Computed values

zircon-type scandium orthovanadate [I4₁/amd]
functional: DD-r²SCANH
DD-r²SCANH E_g(min. direct) − E_g(fundamental): 0.00 eV

Mg₂GeSiAs₄ [I4̄]
functional: DD-r²SCANH with spin-orbit coupling
DD-r²SCANH E_g(min. direct) − E_g(fundamental): 0.14 eV

Cu₂ZrSe₃ [C2/m]
functional: DD-r²SCANH with spin-orbit coupling
DD-r²SCANH E_g(min. direct) − E_g(fundamental): 0.26 eV

ordered Cd₀.₂Zn₀.₈O [I4̄m2]
functional: DD-r²SCANH with spin-orbit coupling
DD-r²SCANH E_g(min. direct) − E_g(fundamental): 0.00 eV

BaGa(BO₃)F₂ [P6₃/m]
functional: DD-r²SCANH with spin-orbit coupling
DD-r²SCANH E_g(min. direct) − E_g(fundamental): 0.39 eV

ordered Ga₀.₅Al₀.₅Te [P6̄m2]
functional: DD-r²SCANH with spin-orbit coupling
DD-r²SCANH E_g(min. direct) − E_g(fundamental): 0.51 eV

Sc₂Zr₂O₇ [Fd3̄m]
functional: DD-r²SCANH with spin-orbit coupling
DD-r²SCANH E_g(min. direct) − E_g(fundamental): 0.04 eV

Mg₂Ge₃O₈ [P6₃mc]
functional: DD-r²SCANH with spin-orbit coupling
DD-r²SCANH E_g(min. direct) − E_g(fundamental): 0.04 eV

ordered CaTe₀.₂₅S₀.₇₅ [R3m]
functional: DD-r²SCANH with spin-orbit coupling
DD-r²SCANH E_g(min. direct) − E_g(fundamental): 0.00 eV

Cs₂SnTe₂Se [C2/m]
functional: DD-r²SCANH with spin-orbit coupling
DD-r²SCANH E_g(min. direct) − E_g(fundamental): 0.00 eV

ZnIn₂SnO₆ [R3]
functional: DD-r²SCANH with spin-orbit coupling
DD-r²SCANH E_g(min. direct) − E_g(fundamental): 0.02 eV

hexagonal perovskite rubidium magnesium hydride [P6₃/mmc]
functional: DD-r²SCANH with spin-orbit coupling
DD-r²SCANH E_g(min. direct) − E_g(fundamental): 0.34 eV

CaNd₃O₄Se₂Br [Amm2]
functional: DD-r²SCANH
remark: 4f levels left out
DD-r²SCANH E_g(min. direct) − E_g(fundamental): 0.00 eV

SrAs2S4 [P1]
functional: DD-r²SCANH with spin-orbit coupling
DD-r²SCANH E_g(min. direct) − E_g(fundamental): 0.09 eV

α-Bi₂O₂(SeO₃) [Aem2]
functional: DD-r²SCANH with spin-orbit coupling
DD-r²SCANH E_g(min. direct) − E_g(fundamental): 0.08 eV

lithium carbodiimide [I4/mmm]
functional: DD-r²SCANH
DD-r²SCANH E_g(min. direct) − E_g(fundamental): 0.00 eV

GaSb₃O₆ [Cc]
functional: DD-r²SCANH with spin-orbit coupling
DD-r²SCANH E_g(min. direct) − E_g(fundamental): 0.04 eV

Cu₂In₂SeS₃ [C2]
functional: DD-r²SCANH with spin-orbit coupling
DD-r²SCANH E_g(min. direct) − E_g(fundamental): 0.00 eV

ordered Mg₀.₈Cd₀.₂S [R3m]
functional: DD-r²SCANH with spin-orbit coupling
DD-r²SCANH E_g(min. direct) − E_g(fundamental): 0.00 eV

Ga₂GeS [I4̄2d]
functional: DD-r²SCANH with spin-orbit coupling
DD-r²SCANH E_g(min. direct) − E_g(fundamental): 0.00 eV

ordered In₀.₇₅Al₀.₂₅P [P4̄3m]
functional: DD-r²SCANH with spin-orbit coupling
DD-r²SCANH E_g(min. direct) − E_g(fundamental): 0.00 eV

Ca₅CdO₆ [C2/m]
functional: DD-r²SCANH with spin-orbit coupling
DD-r²SCANH E_g(min. direct) − E_g(fundamental): 0.15 eV

Tl3AsS3 [R3m]
functional: DD-r²SCANH with spin-orbit coupling
DD-r²SCANH E_g(min. direct) − E_g(fundamental): 0.00 eV

CoAs2 [P21/c]
functional: DD-r²SCANH with spin-orbit coupling
DD-r²SCANH E_g(min. direct) − E_g(fundamental): 0.08 eV